DFT results

Q: What does DFT-LDA give for Ba<sub>2</sub>TlInSb<sub>2</sub> in Cm (remark: doubtful: it includes the strain energy of another functional's geometry)?
A: The enthalpy of mixing ΔH<sub>mix</sub> from the P63mc end members BaTlSb and BaInSb is 0.732 meV atom⁻¹.